TiTaNi₂Al₂Si₂ [#25] / HSE12 / average volume per atom 14 Å3/atom